Calculated properties

At the r2SCAN+SOC level, Rhᵢ⁰ in Sr₂LaRh in Cm (36-atom simulation cell) shows a density of states within about 0.4 eV of the Fermi level of 0.713 states/eV per atom.

At the r2SCAN level, Al(Co) in IrCoGa₂ in P4/mmm (site fraction 1/8) (remark: doubtful) shows a substitution energy of 1.2 eV.

At the r2SCAN+rVV10 level, V(W)⁰ (next to 6 S) in W₃MoS₆Se₂ in P-6m2 (36-atom simulation cell) shows a mean outward shift of the defect site's first shell of neighbours of 0.022 Å and a largest shift of a host atom of 0.319 Å.

According to HSE06, Nb(Ti) (site 1 of 2) in Ti₂VMoC₄ in R3m (site fraction 1/8) (remark: doubtful: the cell isn't fully relaxed) has a substitution energy of 0.2 eV.

At the MGGAC level, the (10-10) face of Sc₃IrGa₂Al₃ in P-62m (23.0 Å thick film) shows a work function of 3.8 eV.

At the HSE06 level, Ti(In) (next to 3 As and 1 P) in In₄Ga₃P₃As₄ in Cm (site fraction 1/12) shows a theoretical gap between filled and empty levels of 0.754 eV and a net spin moment of the cell of 1 μB.

At the r2SCAN level, the (11-20) face of W₂MoCrN₄ in P-6m2 (4.2 Å thick film) shows a theoretical band gap of 0.0 eV.

At the r2SCAN level, V(Ti)⁰ in TiRuRhZn in P4mm (32-atom host supercell, chemical potentials taken from the elemental phases) shows a formation energy of 5.0 eV.

According to MACE-MPA-0 (machine-learned potential), V(Ru)⁰ (next to 6 Hf and 6 Ru) in HfWRuC in P-6m2 (32-atom host supercell, chemical potentials taken from the elemental phases) has a formation energy of 1.5 eV.

According to r2SCAN+rVV10, V3Rh7 in C2/m has a formation energy of -0.4 eV/atom.

According to r2SCAN, Nb substituting for V in Mg3V2O8 in R-3m (1 in 4) has a lattice constant a of 6.020 Å, a lattice constant c of 13.92 Å, a mean distance from the doped site to its 4 nearest neighbours of 1.855 Å and a change in volume per atom of 2.372 %.

According to r2SCAN+rVV10, Ta substituting for Sc in Sc2CrPt9 in P4/mmm (1 in 4) has a density of states within about 0.4 eV of the Fermi level of 0.730 states/eV per atom, a spin polarisation near the Fermi level of 32.25 %, a net spin moment of the cell of 5.989 μB and a largest spin moment on one atom of 3.396 μB.

According to LDA, the (110) face of WAlO₄ in C2/m (14.5 Å thick film) has an ionization energy of 5.7 eV.

At the r2SCAN level, Nb(Sc)⁰ in Sc₂NbZn in P4/mmm (32-atom host supercell, chemical potentials taken from the elemental phases) shows a formation energy of 0.6 eV.

According to LDA, the (100) face of TiPt₇ in I4/mmm (3.9 Å thick film) (remark: doubtful: it includes the strain energy of another functional's geometry) has a surface energy of 2.8 J/m2.

According to r2SCANh, Cd(Bi) (site 2 of 3) in nevskite (bismuth monoselenide) (site fraction 1/18) (remark: doubtful: the step to a band edge, which was taken from another method's bands, may not hold here) has a theoretical gap between filled and empty levels of 0.000 eV.